Simulation summary

When the Al₃As₂Sb (11-20) surface (#156) (8.3 Å thick film) is calculated with WC, the electron affinity (EA) is 4.08 eV.

We ran PBE on the (100) surface of HfWO4 (P-1) (5.0 Å film) and found that its electron affinity (EA) is 3.10 eV.

When a sheet of H4MgCdO4 (C2/m) (2 layers) is calculated with HSE06@PBE, the electron affinity (EA) is 1.28 eV.

We ran PBE+D3(BJ) on a (110) film of InAs (about 9 Å thick, with Sb for the outermost As) and found that its electron affinity (EA) is 3.74 eV.